First-principles data

* zinc-blende CdTe (space group F-43m), vacancy of Cd next to interstitial H, charge +1: DFT (r2SCAN) (remark: such values missed their lab check, which had only other elements) initial-state Te 3d ΔBE referenced to the defect-free host (1 atom, distance to defect center 5.1 Å, algebraic minimum over 2 nonequivalent sites at that distance) 0.18 eV, average initial-state Te 3d core-level shift (CLS, binding-energy scale) from pristine bulk for 2 atoms in the shell 5.1 Å from the defect center, higher in value of the shell's 2 environments 0.38 eV, initial-state Cd 3d ΔBE referenced to the defect-free host (1 atom, distance to defect center 5.1 Å, algebraic minimum over 2 nonequivalent sites at that distance) 0.00 eV, initial-state chemical shift of the cadmium 3d binding energy, referenced to the perfect lattice, for the atom with the higher value of 2 distinct kinds lying 5.1 Å from the centre of the defect 0.60 eV, initial-state Cd 3d core-level binding energy shift relative to the pristine crystal, averaged over 2 atoms at 5.2 Å from the defect center (lower value of 2 inequivalent site types at that distance) 0.19 eV, initial-state chemical shift of the cadmium 3d binding energy, referenced to the perfect lattice, for the atom with the higher value of 2 distinct kinds lying 5.2 Å from the centre of the defect 0.60 eV